Computed values

Formula; Case; Functional; Remark; Result
oxygen vacancy (V_O) in low-density amorphous InGaZnO4 (ρ = 4.75 g/cm³); 168-atom cell, configuration 7; HSE06 + transition-state theory with r2SCAN prefactors; "a learned potential made the glass; not checked against measurements"; "log₁₀(D / cm² s⁻¹) in charge state +2 at 100 °C -25.3; log₁₀(D / cm² s⁻¹) in charge state +2 at 200 °C -20.6; log₁₀(D / cm² s⁻¹) in charge state +2 at 300 °C -17.5; log₁₀(D / cm² s⁻¹) in charge state +2 at 400 °C -15.4"
hydrogenated amorphous silicon nitride (a-SiN:H, 20 at.% H, Si44N62H26 supercell); reaction Si-N + H2O → Si-OH + H-N of one molecule with one Si-N bond, bond selected as typical, Si–N distance 1.71 Å, first shell of 4 N for the attacked Si and 3 Si for the leaving N, Si–N–Si angles involving the bond 111°, 131°; PBE0-D3(BJ) on r2SCAN+rVV10 geometries; "not checked against measurements; the glass is a bond-switching model"; E(pre-reaction complex) − E(empty glass) − E(free molecule) 0.45 eV
a single Ni adatom on bare α-Al2O3(0001); unreacted with the surface; r2SCAN+rVV10; this method missed its lab check; adsorption energy relative to the isolated gas-phase atom (positive = exothermic) 2.03 eV
Si0.5Ge0.5(001)-(2×1) with H background coverage around the reaction site, fully strained to Si (−2.0%); reaction Cl* + H* → HCl(g) (recombinative desorption) at neighbouring atoms of two dimers in one row (Si-Cl and Si-H), surface supercell of 2.36 nm²; transition-state theory on rev-vdW-DF2//r2SCAN+rVV10; "r2SCAN+rVV10 missed its lab check on barriers; a lower path may exist; one random arrangement of the alloy; the products lie above the transition state; the saddle may be that of another motion"; "log10[k(400 °C)/s⁻¹] -7.0; log10[k(600 °C)/s⁻¹] -2.2; log10[k(800 °C)/s⁻¹] 0.7; log10[k(1000 °C)/s⁻¹] 2.8"